r²SCAN predicts that PrCoGa (No. 62) (remark: 4f moments left out) has a d ln μ/d ln V of the magnetic moment μ of 1.16 and a bulk modulus B of 69.1 GPa.
r²SCAN predicts that Sc₆Ru₅Ag (No. 71) has a B_0 of 140 GPa.
r²SCAN+U+rVV10 predicts that MnInSnCl5 (C2/c) has an electron effective mass along the b axis of 0.79 m_e, an electron m* at 6° relative to [101] of 1.0 m_e and an electron m* at 11° relative to [101̄] of 2.1 m_e.
r²SCAN gives LiV3O8 (P21/m) an energy separation ΔE to the next valence band of 0.00 eV.